According to vdW-DF, a neutral Se-on-Zr antisite defect in ZrSeTe in P3m1 (27-atom cell, from the pure elements) (remark: doubtful: it includes the strain energy of another functional's geometry) has an energy of formation of 4.2 eV.

According to GGA-PBEsol, the (10-10) surface of wurtzite CdTe in P63mc (7.9 Å film) (remark: doubtful: it includes the strain energy of another functional's geometry) has a specific surface energy of 0.2 J m⁻².

At the optB88-vdW level, a neutral W vacancy in 2H-tungsten diselenide in P63/mmc (24-atom cell, W-rich) (remark: doubtful: it includes the strain energy of another functional's geometry) shows an energy of formation of 4.4 eV.

At the PBE+D3(BJ) level, CrNbS4 in Cm shows a density of electronic states g(E) within roughly 0.2 eV on either side of the Fermi level of 0.497 states/eV per atom, a spin polarization P close to the Fermi level of -33.18 % and a highest spin magnetic moment among all atomic sites of 0.414 μB.

At the GGA-PBEsol level, Ag6Al5InO12 in P-31m shows a theoretical density of 6.549 g/cm³, a ⟨dNN⟩ of 1.976 Å, an a of 5.104 Å, a lattice parameter c of 12.24 Å, an average bond length from In to its 6 closest atoms of 2.138 Å and an average bond length from Al to its 6 closest atoms of 1.932 Å.

According to GGA-PBEsol, Hf substituting for Ti in TiAl2 in Cmmm (1 in 12) has an a of 3.914 Å, a lattice parameter b of 12.12 Å, a lattice parameter c of 3.976 Å, an average bond length at the dopant site (12 nearest neighbors) of 2.853 Å and a volumetric strain based on volume per atom of 0.962 %.

According to r²SCAN, the (100) AgCuAl2 surface in Imm2 (4.4 Å film) has a vacuum work function of 4.4 eV.

According to GGA-PBEsol, a neutral Ta vacancy (next to 4 Ge, 2 Si and 6 Ta) in Ta2SiGe in Pmm2 (32-atom cell, from the pure elements) has an energy of formation of 2.3 eV.

In the lab, undoped SnO2 (P42/mnm) shows a band gap of 3.47 eV (298 K). At the GGA-PBEsol level, a neutral O vacancy in rutile tin dioxide (24-atom cell) shows a calculated largest spacing between adjacent energy levels near the Fermi level of 0.904 eV and a calculated ε(lowest unoccupied) − ε(highest occupied) of 0.904 eV.

At the GGA-PBE level, the (100) TiTaSiGe surface in Pmn21 (5.2 Å film) shows a calculated band gap Eg of 0.0 eV.

At the HSE level, the (110) BaSrSi4 surface in C2221 (20.0 Å film) shows an electron affinity of 3.1 eV.

At the PBE+D3(BJ) level, Sn substituting for Hf in 1T-HfS2 in P-3m1 (1 in 9) shows an a of 3.610 Å, a lattice parameter c of 5.772 Å, an average bond length at the dopant site (6 nearest neighbors) of 2.576 Å and a volumetric strain based on volume per atom of 0.888 %.

At the r²SCAN level, Hf4NbC3N2 in Imm2 shows a calculated band gap Eg of 0.0 eV.

At the GGA-PBEsol level, TaWC in P3m1 shows an E_form of -0.4 eV per atom.

At the PW91 level, Sr6AlGaN6 in P-6 shows an E_form of -1.0 eV per atom.

At the optB88-vdW level, ScInSe3 in P3m1 shows a calculated band gap Eg of 1.0 eV.

At the GGA-PBEsol level, a neutral In-on-Ga antisite defect (site 1 of 3) in InGa3Al2N6 in P3m1 (36-atom cell, from the pure elements) shows an energy of formation of 1.5 eV.

According to r²SCAN, the neutral Li self-interstitial in LiAsSe2 in C2/m (32-atom cell, from the pure elements) has an energy of formation of -1.3 eV.

At the PET-OMat-S (machine-learned potential) level, PbCdSnSe3 in Cm shows an elastic Debye temperature θD of 175.1 K.

According to GGA-PBE, a film with its surfaces parallel to the (001) planes of TiRuSi (about 7 Å thick (on the ordered crystal's own axes), with Pt for the outermost Si) has a density of electronic states g(E) within roughly 0.2 eV on either side of the Fermi level of 0.692 states/eV per atom.

According to GGA-PBEsol, a neutral Au vacancy in AuBiTe4 in P2/m (24-atom cell) has a mean outward relaxation of the nearest neighbours around the defect of -0.322 Å and a maximum host-atom displacement Δr_max of 0.341 Å.

At the vdW-DF-cx level, the (001) surface of Co3Cu2 in Immm (6.3 Å film) shows a vacuum work function of 4.3 eV.

According to GGA-PBEsol, the (001) surface of NiP in Pbca (8.9 Å film) has a density of electronic states g(E) within roughly 0.2 eV on either side of the Fermi level of 0.404 states/eV per atom.

At the AM05 level, the (100) surface of TiFe3Co2 in Cmmm (8.0 Å film) (remark: doubtful) shows a density of electronic states g(E) within roughly 0.2 eV on either side of the Fermi level of 0.910 states/eV per atom, a spin polarization P close to the Fermi level of -43.27 % and a highest spin magnetic moment among all atomic sites of 2.652 μB.

In experiments on NiSi2 (Fm-3m), the work function is 5.03 eV. According to GGA-PBEsol, the (100) surface plane of NiSi2 (nickel disilicide) in I4/mcm (5.5 Å film) has a vacuum work function of 4.8 eV.

At the revTPSS level, W-site Bi in WMoS2Te2 in P3m1 (1 in 4) (remark: doubtful: it includes the strain energy of another functional's geometry) shows a substitutional energy of 3.8 eV.

At the r²SCAN level, a neutral Hf vacancy in SrHfSb2 in R-3m (28-atom cell) shows a mean outward relaxation of the nearest neighbours around the defect of 0.009 Å and a maximum host-atom displacement Δr_max of 0.094 Å.

According to DFT-LDA, LiNbS3 in R3c has an average electron effective mass of 0.58 m₀.

At the r2SCAN+rVV10 level, a neutral Mo vacancy in TaMoSe4 in P-6m2 (24-atom cell) shows a density of electronic states g(E) within roughly 0.4 eV on either side of the Fermi level of 0.687 states/eV per atom.

According to GGA-PBEsol, the neutral C self-interstitial in TaNbCN in P3m1 (36-atom cell, from the pure elements) has an energy of formation of 0.6 eV.

At the r2SCAN+rVV10 level, Ga-site Hg in a sheet of GaAlO3 (1 in 7) (remark: doubtful: it includes the strain energy of another functional's geometry) shows a substitutional energy of 5.7 eV.

According to GGA-PBE, the (11-20) Cu5Zn2 surface in R-3m (5.3 Å film) has a vacuum work function of 4.3 eV.